crystal & space group & case & theory & result \\
\hline
tetragonal Cu3SbTe4 & I-42m, tetragonal & - & PET-OMat-S (machine-learned potential) & polycrystalline shear modulus in the Voigt-Reuss-Hill approximation 14.31 GPa; polycrystalline Young's modulus (Hill) 39.21 GPa; c11 64.78 GPa; c12 43.12 GPa; c13 43.45 GPa; c33 61.03 GPa \\
monoclinic ordered PtS1.5Se0.5 & C2/m, monoclinic & - & r2SCAN+D3(BJ) & formation energy from the elements -0.47 eV per atom \\
orthorhombic HfSi2C3 & Imm2, orthorhombic & (100) slab, film thickness 9.6 Å & DFT (LDA) & ionization potential (IP) 4.66 eV \\
monoclinic SrMgCdSbBi & Cm, monoclinic & - & DFT-PBEsol & atomic volume 30.4 Å³/atom \\
MgCdS2 & Pna21 & (010) surface, 8.1 Å film & hybrid DFT (HSE06) & surface energy 0.47 J/m2 \\
monoclinic SrIrCuO5 & C2/c, monoclinic & neutral vacancy on the O sublattice (VO) (site 2 of 3), 32-atom cell, μi = μi(pure element) & DFT (r2SCAN) & E_form 1.87 eV \\
trigonal ZrP2O6F2 & P-3m1, trigonal & atomically thin sheet, 1 ML & DFT (LDA) & ionization potential (IP) 8.23 eV \\
orthorhombic In2CrTeO8 & Cmmm, orthorhombic & - & hybrid DFT (HSE06) & net spin moment 0.17 μB per atom \\